formula; space group; system; method; net spin on all the Hf atoms [electrons]; net spin on all the O atoms [electrons]; net spin on all the Ti atoms [electrons]
monoclinic HfO2; P21/c; Ti on Hf's site next to interstitial O, charge +1, spin 1/2, about C1 symmetry; DD-PBE0 on HSE06 geometries; -0.02; 1.03; -0.01